Simulation summary

LAK on r2SCAN geometries run on a-InGaZnO₄ (cooling rate 3 K/ps), O atom (bonded to 1 In, 1 Ga and 1 Zn; 3.34 Å from the defect) at interstitial H (charge +1; as a hydroxyl; nearest metals Ga at 2.4 Å, Zn at 2.5 Å, In at 2.9 Å, Zn at 3.0 Å and Ga at 3.3 Å) (remark: such values missed their lab check; a learned potential made the glass) finished: ¹⁷O quadrupole coupling constant (C_Q) = 3.19 MHz
RPBE//rev-vdW-DF2 run on the reaction SiClCH3* → CH3* + SiCl* on Mo/Si-terminated tetragonal MoSi2(110) finished: activation barrier relative to the adsorbed reactant = 0.98 eV
r2SCAN with HSE06 band edges run on YAG (yttrium aluminum garnet) (#230), gold-for-yttrium substitution (Au_Y), dopant-favourable growth limit, (Δμ_Au, Δμ_Y) = (0, -8.43) eV with respect to the elements (remark: not checked against measurements) finished: E_f(q = +2, EF = E_VBM) = 1.26 eV, E_f(q = 0, EF = E_VBM) = 3.33 eV, E_f(q = -1, EF = E_VBM) = 5.95 eV, E_f(q = -2, EF = E_VBM) = 9.72 eV, formation energy with the Fermi level at midgap = 2.82 eV
HSE06 run on wurtzite gallium(III) nitride (#186), zinc-vacancy pair (Zn_Ga–V_Ga), total magnetic moment 0 μB for q = 0 and 1 μB for q = -1, metastable configuration at q = -1 (remark: the same atoms are lower as another defect; such values missed their lab check) finished: FWHM at 0 K of the luminescence from hole capture by a centre of charge -1 = 0.49 eV
r2SCAN+rVV10 run on bare (110) surface of GaAs, etch step *GaCl + HCl(g) → *GaCl-Cl + H (on 1 As), where Cl is shared with Ga (HCl splitting its H-Cl bond; once the site has reacted with 1 HCl), simulation cell of 1.35 nm² finished: ZPE correction to E_ads (before reaction) = 0.02 eV, zero-point term in the energy of reaction, referenced to the separated reactants = 0.06 eV
PBEsol ΔSCF on r2SCAN+rVV10 geometries run on W(110) with half a monolayer of O adsorbed at three-fold hollows in a (2×1) pattern, surface W atom (bonded to O and 10 W, and to C of the adsorbate; 1.1 Å below the adsorbate-free surface's top heavy atom) beside the adsorbed product of the step ZnEt2 → ZnEt* + Et*, coverage 0.88 × 10¹⁴ cm⁻² (remark: its lab check passed, but had no case like this; the product may have lower forms) finished: W 4f7/2 core-level binding energy relative to EF (calibrated against one experimental peak) = 31.56 eV, W 4f7/2 relative binding energy (substrate line set to zero) = 0.17 eV
RPBE//rev-vdW-DF2 run on reaction Al(dmap)(CH3)* → Al(dmap)* + CH3* on Al-terminated NiAl(100), dmap: 1-dimethylamino-2-propoxide (remark: no saddle was found on the path) finished: ΔE_max of the proposed path vs. adsorbed reactant = 0.36 eV
r2SCAN+rVV10//rev-vdW-DF2 run on reaction HCOOH* → HCOO* + H* on Ru(0001) precovered with 1.3 COD per nm², 1.59 nm² cell, cod: 1,5-cyclooctadiene (remark: not checked against measurements) finished: reaction energy E_rxn, non-interacting separate adsorbates = -1.34 eV
r2SCAN+rVV10 on rev-vdW-DF2 geometries run on individual Cd atom on a free-standing 1H-TaS₂ monolayer in which O occupies one S site of the upper S plane (remark: this method missed its lab check; noisy, as this method makes the sheet falsely magnetic) finished: binding energy at the most stable site, relative to the free atom (positive = bound) = 0.73 eV, saddle-point energy for passing through, measured from the free-atom limit = 3.25 eV, energy relative to an adatom on the pristine sheet at its deepest site = -0.11 eV, transition-state energy of through-layer migration, adatom on the pristine layer as reference = 3.87 eV
RPBE//rev-vdW-DF2 run on AlCpI2 adsorbed on Al-terminated D023-ZrAl3(110) (remark: the same calculation in rev-vdW-DF2 missed its lab check on binding energies; some starts fell apart, so it may be short-lived) finished: adsorption free energy in the harmonic approximation at 200 °C and 10 Pa = 0.30 eV, adsorption free energy in the harmonic approximation at 300 °C and 10 Pa = 0.57 eV, adsorption free energy in the harmonic approximation at 400 °C and 10 Pa = 0.85 eV
r2SCAN run on alpha-quartz SiO2 (P3221), Tc on Si's site, net spin 4 μB at charge -1 and 3 μB at charge -2 finished: configuration-coordinate difference ΔQ between the q = -1 and q = -2 equilibrium geometries = 3.58 amu^½ Å, maximum atomic displacement between charge states -1 and -2 = 0.41 Å
HSE06 run on substitutional gallium (Ga_Al) near the interface in an amorphous Al₂O₃-on-InGaZnO₄ stack, both layers amorphous, 0.4 Å from interface 2 in a-Al₂O₃, coordinated by 4 O (remark: one site in one model) finished: integrated spin density in charge state 0 = 0.00 μB, shortest interatomic distance from the Ga atom to a bonded neighbour, O, charge state 0 = 1.795 Å, IAO charge on the gallium atom (q = 0) = 1.13 e
HSE06 run on rutile stannic oxide, cobalt-for-tin substitution (Co_Sn), total magnetic moment 1 μB for q = 0 and 2 μB for q = -1, metastable configuration at q = -1 (remark: a lower electronic state was found) finished: transition level ε(0/−) measured from the VBM = 1.54 eV, transition level ε(0/−) measured down from the CBM = 1.32 eV
r2SCAN+rVV10 run on t-PbZr₀.₅Ti₀.₅O₃(001) (space group P4mm) between Rh-terminated RhAl(001) electrodes in short circuit, 17 cation planes thick, ending in (Zr,Ti)O2, ordered alloy, CsCl-type RhAl strained to fit the film, abrupt single-domain model (remark: not checked against measurements; the electrode is strained by up to 5.2%; carriers spilled into the film in r2SCAN+rVV10, so barriers and fields reflect a pinned band edge, not the interface) finished: internal electric field along the film normal (positive along the polarization) = -4.4 MV/cm
r2SCAN+rVV10 run on CO2 adsorbed on fluorinated bixbyite Y2O3(111), with 3.1 bridging F per nm², coverage 0.52 per nm², intact finished: net charge of the adsorbed species by Bader partitioning = -0.33 e, vacuum level shift ΔE_vac due to adsorption = 0.43 eV
LAK ΔSCF on r2SCAN geometries run on amorphous In-Ga-Zn-O (In:Ga:Zn = 4:1:1), O atom (of those within 4 Å) whose 1s level changes most at an O vacancy (charge 0) (remark: not checked against measurements; a learned potential made the glass; some sites may ionize in a larger cell; some sites aren't minima in HSE06; some sites include a lasting rearrangement of the glass) finished: mean shift in O 1s core-electron binding energy (ΔCEBE) across the 3 sites whose first coordination shell is 3 In, measured from the O average in the defect-free film = -0.34 eV, mean O 1s binding-energy shift of the 3 sites coordinated by 3 In and 1 Zn, referenced to the mean for O in the defect-free film = 0.03 eV, mean shift in O 1s core-electron binding energy (ΔCEBE) across the 6 sites whose first coordination shell is 4 In, measured from the O average in the defect-free film = -0.05 eV